Computed values

Neutral antisite Ga on the Al sublattice in tetragonal Al2GaHf in I4/mmm (36-atom supercell) was studied in PBEsol, where its DOS near EF (about ±0.4 eV) equals 0.304 states/eV per atom.

A neutral Sn vacancy in L12 LaSn3 in Pm-3m (32-atom cell) was studied in PBEsol, where its DOS near EF (about ±0.4 eV) equals 0.556 states/eV per atom.

monoclinic Mo3Zr2Si4 in P2_1/c was studied in r2SCAN, where its DOS near EF (about ±0.4 eV) equals 0.548 states/eV per atom.

Within optB86b-vdW, a neutral C interstitial defect in rhombohedral Rh3Ti4 in R-3 (28-atom supercell) is found to have a DOS near EF (about ±0.4 eV) of 1.003 states/eV per atom.

A neutral C interstitial defect in monoclinic Pt2MgSi2 in C2/m (30-atom supercell) was studied in HSE03, where its DOS near EF (about ±0.4 eV) equals 0.223 states/eV per atom.

Within r2SCAN+SOC, Bi incorporated on the Hf sublattice in tetragonal HfTe in P4/nmm (on 1 of 16 sublattice sites) is found to have a DOS near EF (about ±0.4 eV) of 0.461 states/eV per atom.

tetragonal Al5CoNb in P4/mmm was studied in MS-B86bl, where its DOS near EF (about ±0.4 eV) equals 0.487 states/eV per atom.

The neutral Rh vacancy (site 1 of 2) in tetragonal Rh3FeSc4 in I4/mmm (32-atom supercell) was studied in r2SCAN, where its DOS near EF (about ±0.4 eV) equals 0.486 states/eV per atom.